Calculated properties

Task: estimate the HSE06 result for PtBi2 (No. 12).
Answer: DOS within ~0.2 eV of EF 0.302 states/eV per atom

Q: What does r2SCAN give for Ir8Ni (No. 139) (at 10 GPa)?
A: The DOS within ~0.2 eV of EF is 1.029 states/eV per atom.

Task: estimate the HSE06 result for Rh2RuAl4 (R3m) (+2% biaxial strain in the (0001) plane) (remark: doubtful: the average over energy may be far from the value at the Fermi level itself, and can even change the other way).
Answer: DOS within ~0.2 eV of EF 0.569 states/eV per atom

Task: estimate the SCAN+rVV10 result for Hf2V3Co (No. 166) (at 10 GPa).
Answer: DOS within ~0.2 eV of EF 0.733 states/eV per atom

Task: estimate the OFR2 result for MgTaCo4Ga2 (No. 123) (+2.25% uniaxial strain along [110], other dimensions held).
Answer: DOS within ~0.2 eV of EF 0.504 states/eV per atom, spin polarization ratio near the Fermi energy 61.56 % and maximum site-projected spin moment 0.429 μB

Task: estimate the PBEsol result for YPd2Zn3 (P6/mmm) (on the lattice of YPd2Al3).
Answer: DOS within ~0.2 eV of EF 0.586 states/eV per atom

Task: estimate the r2SCAN result for CaAlGe (No. 187) (on the lattice of BaAlGe).
Answer: DOS within ~0.2 eV of EF 0.431 states/eV per atom and mean magnitude of the group velocity on the Fermi surface 6.354 10⁵ m/s

Q: What does PBEsol give for CuAgNiSn2 (No. 156)?
A: The DOS within ~0.2 eV of EF is 0.329 states/eV per atom.

Q: What does r2SCAN give for HfFe2 (No. 227)?
A: The DOS within ~0.2 eV of EF is 0.478 states/eV per atom, the spin polarization ratio near the Fermi energy is -1.95 % and the maximum site-projected spin moment is 2.392 μB.

Task: estimate the r2SCAN+SOC result for ZrTaMo6 (No. 38) (remark: doubtful).
Answer: DOS within ~0.2 eV of EF 0.490 states/eV per atom

Task: estimate the PBEsol+D3(BJ) result for Mg2Si3 (No. 58) (remark: doubtful).
Answer: DOS within ~0.2 eV of EF 0.444 states/eV per atom

Task: estimate the r2SCAN result for Mn3Pt4In (No. 139) (remark: not the ground state).
Answer: DOS within ~0.2 eV of EF 0.269 states/eV per atom, spin polarization ratio near the Fermi energy -10.27 % and maximum site-projected spin moment 4.085 μB

Task: estimate the HSE12+SOC result for RuNb3C2N2 (No. 156) (on the lattice of TaNb3C2N2).
Answer: DOS within ~0.2 eV of EF 0.299 states/eV per atom

Q: What does mBEEF give for epsilon-TiO?
A: The DOS within ~0.2 eV of EF is 0.115 states/eV per atom.

Task: estimate the GFN1-xTB (tight binding) result for SbB3P3As (No. 8).
Answer: DOS within ~0.2 eV of EF 0.200 states/eV per atom

Task: estimate the LDA result for TaRh6Au2 (No. 71).
Answer: DOS within ~0.2 eV of EF 1.161 states/eV per atom